Calculated properties

formula & case & theory & remark & result \\
\hline
decomposition of surface-bound CCHCCHCHO to surface-bound CCHCCHCO and hydrogen adatom on Ru(0001) & - & r2SCAN+rVV10//rev-vdW-DF2 & the same calculation in rev-vdW-DF2 missed its lab check & E_a from the adsorbed reactant 0.15 eV \\
CH3O overlayer on Rh(211) & 1.07 nm² cell & rev-vdW-DF2 & the surface itself rearranges; lies above a mixture of thinner and denser layers in rev-vdW-DF2 & work function at a coverage of 11.2 per nm² 3.69 eV; average Bader charge per adsorbate at a coverage of 11.2 nm⁻² -0.44 e \\
In2O3(111) (bixbyite, hydroxylated, bridging OH: 3.4 nm⁻²) & surface O atom (bonded to 4 In; 2.2 Å below the surface's top heavy atom; one of 3 alike) & r2SCAN+rVV10 & - & distance from O to its nearest bonded In neighbour 2.07 angstrom; longest O-In bond distance 2.33 angstrom \\
OH-adsorbed α-cristobalite SiO2 (101) surface, 4.9 single silanol groups/nm² & coverage 0.61 per nm², intact & r2SCAN+rVV10 & - & E_def(surface) 0.22 eV; adsorbate contribution to the deformation energy 0.01 eV; adsorbate-surface interaction energy E_int at the adsorbed geometry -0.81 eV; nonlocal dispersion component of E_ads -0.07 eV; change in zero-point energy upon adsorption 0.09 eV; harmonic wavenumber of the highest-frequency adsorbate mode 3302 cm⁻¹ \\
hcp Ru(0001) / about 15 Å of melt-quenched TiN / hcp Ru(0001) junction & the lowest in energy of 3 small samples, listed from the bottom up, close-packed rows parallel & RPBE & the same calculation in r2SCAN missed its lab check; a learned potential made the glass & rigid-separation work at the weakest cleavage plane 2.77 J/m^2; relaxed W_sep, weakest rigid-cut plane 1.58 J/m^2; rigid work of separation between the lower Ru and the TiN 3.79 J/m^2; rigid work of adhesion of the TiN/top Ru interface 3.49 J/m^2 \\
zinc-blende GaSb & P dopant on a Ga site & DD-RSH-CAM & a charge may not be stable & q_max (stable charge states) 2 e \\
gaseous PI3⁺ & doublet, cation of: phosphorus triiodide & ωB97X-D3(BJ) & - & Hirshfeld charge q(P) 0.20 e; charge on each iodine atom by Hirshfeld partitioning 0.27 e; P Hirshfeld spin population 0.44; Hirshfeld spin density on each iodine atom 0.19 \\
InGaZnO4 in the amorphous phase & O atom (bonded to 3 In and 1 Ga; 3.47 Å from the defect) at an O vacancy holding two H (charge 0; as two H on metals; the missing O was bonded to 1 In, 1 Ga and 1 Zn; nearest metals Ga at 1.9 Å, Zn at 2.3 Å, In at 2.5 Å, Ga at 2.8 Å and Ga at 3.1 Å) & LAK on r2SCAN geometries & such values missed their lab check; a learned potential made the glass; includes a lasting rearrangement of the glass; the sign means little, as η is near 1 & oxygen-17 quadrupolar coupling C_Q -2.16 MHz \\
(2×1)-reconstructed Si0.5Ge0.5(100) surface with each dimer atom capped by a single H & band of the bend of GeH bonded to Ge and two Si (mixed with the bend of GeH bonded to two Ge and Si; 4 modes per cell), 1.2 nm² cell & rev-vdW-DF2 & one random arrangement of the alloy & intensity-weighted ⟨ν̃_harm⟩ 531 cm⁻¹ \\
corundum (Al2O3) & Fe dopant on an Al site, charge -1, spin 2, about C1 symmetry, nucleus: Al with 6 O at 1.82 to 1.99 Å, 3.16 Å from the atom with the most spin & PBEsol on HSE06 geometries & the isotropic part lacks core polarization & ²⁷Al isotropic hyperfine coupling constant 2.35 MHz; b(²⁷Al) = (A_∥ − A_iso)/2 0.66 MHz \\
bare (001)-oriented monoclinic WO3 surface & ordered monolayer of the sulfonic acid C18H38O3S (R-SO3H → RSO3* + H*, R = octadecyl, H* on a surface anion) & optB88-vdW on rev-vdW-DF2 geometries & not checked against measurements; a small difference, which magnifies errors; at one density or more, protons moved, so the layer isn't quite the equation's product & reaction energy per additional molecule as coverage goes from 1.84 to 3.69 nm⁻² (negative if favourable) -3.6 eV \\
gaseous Hf(NHMe)4⁺ & doublet, cation of: tetrakis(methylamido)hafnium & ωB97X-D3(BJ) & - & min. Hf-N distance (centre to ligand) 2.003 angstrom; maximum Hf–N distance (central atom to ligand) 2.251 angstrom; smallest angle between two Hf–N bonds at the same Hf atom 99 °; largest nitrogen–hafnium–nitrogen bond angle 117 ° \\
gaseous Ir(Me-amd)(chd) & Me-amd: N,N'-dimethylacetamidinato, chd: 1,3-cyclohexadiene & PBE0-D3(BJ) & - & r(Ir-N) between the central atom and the ligand 2.067 angstrom; shortest Ir-C bond length (center to ligand) 2.077 angstrom; longest Ir-C bond length, centre to ligand 2.117 angstrom; IAO atomic charge at the Ir center 0.60 e; net Bader charge on the Ir center 0.66 e \\
crystalline InGaZnO4 (R3m) at a substitutional Ge doping level of 3.1×10²¹/cm³ (In-site fraction 25%) & crystal with Ga and Zn in separate layers, periodic array of neutral dopants, at the undoped r2SCAN lattice & DFT-r2SCAN & not checked against measurements & mean normal strain (ε_xx + ε_yy + ε_zz)/3 on freeing the cell -0.474 %; (c − c₀)/c₀ expected on cell optimisation 0.148 %; relative linear expansion perpendicular to c expected on cell optimization -0.786 %; Δa/a per unit doping concentration -1.55 Å3; calculated ΔE_g from dopant-induced strain only 0.039 eV \\
aqueous ZrF3-OZr(OH)3 + H2O2 reaction (Zr–O cleaved, etchant O–O bond preserved, ZrO2 cluster model) & 3 further explicit waters, etchant at 1 mol/L, a path on which the metal first binds the new group & ωB97M-V/SMD//B3LYP-D4 & this method missed its lab check; the metal has fewer neighbors than in many solids, so may react far more easily than its film; the metal may hold too few waters; ωB97M-V's barriers on metals are below measured ones; forms with a further bridge, which can be much lower, were left out & largest free energy barrier at 25 °C measured from the reactants or any preceding minimum 46.1 kJ mol⁻¹; log10 of the Eyring rate constant per bond (s⁻¹) at 25 °C and 1 M etchant 4.7 \\
germanium replacing one host atom in the outermost plane of the palladium (111) surface & - & rev-vdW-DF2 & - & h_Ge above the clean-surface top atomic plane -0.19 angstrom; off-center displacement of Ge 0.19 angstrom; nearest Ge–Pd separation 2.60 angstrom; Bader effective charge of Ge 0.48 e; largest shift in a host atom's position 0.05 angstrom \\
gas-phase reaction [AlMe2Cl]2 → 2 AlMe2Cl & - & r2SCAN-D4//PBE0-D3(BJ) & - & dissociation enthalpy at 298 K 130.6 kJ mol⁻¹ \\
O vacancy in amorphous In–Ga–O with a cation ratio In:Ga of 1:2 & 180-atom sample no. 7 & HSE06 (relaxed in HSE06) & a learned potential made the glass; not checked against measurements; the RPA puts such levels lower in energy & (+2/0) charge transition level below the conduction band minimum, between the most stable site of each charge state -0.17 eV \\
hydroxylated monoclinic HfO2(-111), with 2.3 terminal OH and 2.3 bridging OH per nm² & reaction O-H* + O-HfCl3* → (O)2HfCl2* + HCl (later ligand exchange; following O-H* + HfCl4 → O-HfCl3* + HCl; the grafted Hf is bonded to two O and one OH of the surface), 1.31 nm² cell & r2SCAN+rVV10 & not checked against measurements & E_rxn to fully separated products 2.13 eV; surface reaction energy excluding product desorption 1.53 eV; E_des (product) 0.60 eV \\
the reaction H2* → 2 H* on Ir(111) precovered with 6.8 I per nm² & 1.03 nm² cell & r2SCAN+rVV10//rev-vdW-DF2 & the same calculation in rev-vdW-DF2 missed its lab check on clean surfaces' barriers; getting through the layer probably has a higher barrier; no saddle was found on the path; the clean surface's value is doubtful; it binds differently on the clean surface & highest energy along the proposed pathway minus the clean-surface value, both relative to the gas phase 0.10 eV \\
polar orthorhombic (Pca2_1) Hf0.5Zr0.5O2, Al on 6.25% of cation sites, Sc on 6.25% of cation sites, compensating O vacancies on 3.12% of O sites & stress-free, one quasi-random Hf14Zr14Al2Sc2O62 cell & r2SCAN+rVV10 & not checked against measurements; a more distorted form of the stress-free polar phase is lower; uncertain, as one strain is very soft & Hill average of the bulk modulus, K_H 192 GPa; shear modulus G (VRH) 84 GPa \\
NH3 adsorbed on bare zinc-blende ZnS(110) & coverage 0.82 per nm², intact & r2SCAN+rVV10 & - & adsorbate charge state from Bader charge analysis (net charge, electron gain negative) 0.11 e; vacuum-level change caused by the adsorbate -0.65 eV \\
α-quartz GeO2 & N dopant on an O site, in its lowest form at each charge & DFT-r2SCAN & the supercell may bias an open shell's anisotropy; not checked against measurements & strain derivative of the formation energy in charge state 0 under tensile biaxial strain in the (001) plane -8 meV/%; lowest slope of formation energy vs. tensile strain among defect orientations, uniaxial stress along [100], charge 0 -17 meV/%; dE_f/dε for uniaxial stress ∥ [100] (ε > 0 in tension, q = 0, max. over orientations) 5 meV/% \\
C40 NbSi2(0001) with a flat, clean surface & primitive surface cell & PBEsol + Boltzmann transport & the same calculation in r2SCAN missed its lab check on pure metals & non-specularity 1 − p of electron scattering (0 if specular) 0.144; direction-averaged (ρ − ρ_bulk)·d per surface of a thick film 4.36 μΩ cm nm; size-effect resistivity increase × thickness for one surface (thick film, J ∥ lower-ρ axis of an orthogonal in-plane pair) 3.59 μΩ cm nm; thick-film (ρ − ρ_bulk)·d per surface for current along the more resistive of two perpendicular in-plane axes 5.13 μΩ cm nm; complement of the specularity parameter, 1 - p, before structural relaxation (0 for specular scattering) 0.157; thickness-normalised excess resistivity Δρ·d for one surface of a thick film, 100% diffuse scattering 30.28 μΩ cm nm \\
single Mo adatom on Cu(100) with 0.25 ML Ir substituted into the top layer & - & r2SCAN+rVV10 & not checked against measurements; a lower route may have been missed; the adatom is metastable, as it's lower once it enters or rearranges the surface; functionals disagree on its spin; the added element's arrangement is assumed & E_a for hopping along the fast-diffusion direction 0.927 eV; exchange diffusion barrier with a surface atom 0.443 eV \\
Ce-doped polar orthorhombic ZrO2 (Pca2₁) with Ce on 6.25% of cation sites & (111) film at -1% biaxial strain, one quasi-random Zr30Ce2O64 cell, lowest unconstrained path found for polarization reversal in 32 formula units & r2SCAN+rVV10 & - & transition-state cell volume normalised by the number of cation sites 34.22 Å3; calculated electronic band gap (at the transition state) 2.55 eV \\
gas-phase reaction Al(iBu)Cl2 → AlHCl2 + Me2C=CH2 & - & r2SCAN-D4//PBE0-D3(BJ) & not checked against measurements & reaction enthalpy at 298 K 115.3 kJ mol⁻¹ \\
monoclinic (P21/c) ZrO2 with Gd on 6.25% of the cation sites and compensating vacancies on 1.56% of the O sites & clamped to the polar phase's (001) plane at +1% biaxial strain, in its own lowest orientation, one quasi-random Zr30Gd2O63 cell & r2SCAN+rVV10 & - & cell volume per cation 35.72 Å3; mean of the two in-plane normal stresses (positive in tension) 2.5 GPa \\
wurtzite AlN with Y on 33.3% of the cation sites & (0001) film at +1% biaxial strain, one quasi-random Al32Y16N48 cell & DFT (LDA) & the same calculation in HSE06 missed its lab check & calculated electronic band gap (counting any defect levels) 2.59 eV \\
bilayer-stepped 4H-SiC(0001), otherwise H-saturated & reaction SiHCl(g) → SiHCl* (addition to dangling bonds; one Si atom bonds to the bare site) at a bare C atom at a step's edge, a neighbouring C bears H, 2.62 nm² cell & ωB97M-V//r2SCAN+rVV10 & not checked against measurements & reaction energy relative to the separated reactants -2.37 eV \\
heavily doped GaAs (F-43m) with 1.56% substitution of As by Te ([Te] = 3.4×10²⁰ cm⁻³) & periodic array of neutral dopants, at the undoped r2SCAN lattice, no spin-orbit coupling & DFT-r2SCAN & not checked against measurements & VBM shift upon doping, with host-core alignment -0.027 eV; remaining spectral weight at the top of the valence band 99 %; Te-projected weight of the valence-band edge 1.2 %; E_C(doped) − E_C(undoped) with the host cores aligned -0.014 eV; CBM spectral weight 99 %; fraction of the conduction band edge state on tellurium 0.4 % \\
Al-terminated CsCl-type NiAl(100) under a thin melt-quenched Al2O3 layer & layer of 50 atoms per nm², mean of 2 samples, 131 Å² surface cell & DFT-r2SCAN & a learned potential made the layer & average Al-Al bond length between deposited atoms and substrate atoms 2.73 angstrom; average interfacial Al-O bond length (added atoms to substrate) 1.87 angstrom; average interfacial Ni-Al bond length (added atoms to substrate) 2.73 angstrom \\